Computed values

When BaO6RuTi [P-31m, No. 162] (at p = 3 GPa) is calculated with PBEsol+DMFT, the maximum PM-phase persistent d-shell moment is 0.398 μ_B, the largest instantaneous d-shell magnetic moment is 1.718 μ_B and the quasiparticle mass enhancement factor m*/m_b is 1.082.
We ran PBEsol+DMFT on CoH6K2Mg [P-3m1, No. 164] (at p = 2.5 GPa) and found that its maximum PM-phase persistent d-shell moment is 0.288 μ_B, its largest instantaneous d-shell magnetic moment is 1.231 μ_B and its quasiparticle mass enhancement factor m*/m_b is 1.321.